HSE06 on r2SCAN geometries predicts that a Zn atom (bonded to 4 O; 3.81 Å from the defect) at an O vacancy holding two H (charge +2; as one H on metal and a hydroxyl; the missing O was bonded to 2 In and 2 Zn; nearest metals Zn at 1.8 Å, In at 2.4 Å, In at 2.4 Å, Zn at 2.8 Å and Zn at 3.6 Å) in a-InZnO (In:Zn = 1:5) (remark: such values missed their lab check; a learned potential made the glass) has a QCC C_Q for Zn-67 of 17.3 MHz.
DFT (r2SCAN) predicts that a Zn atom (bonded to 4 O; 3.20 Å from the defect) at an O vacancy holding one H (charge -1; as H on metal; the missing O was bonded to 4 Zn; nearest metals Zn at 1.7 Å, Zn at 1.8 Å, Zn at 2.3 Å, Zn at 3.2 Å and Zn at 3.4 Å) in a-InZnO (In:Zn = 1:2) (remark: such values missed their lab check; a learned potential made the glass; it may ionize in a larger cell; metals trap two of the electrons, and in HSE06 such forms are almost never as stable as charge +1; includes a lasting rearrangement of the glass) has a QCC C_Q for Zn-67 of -16.0 MHz and an electric field gradient asymmetry parameter of 0.87.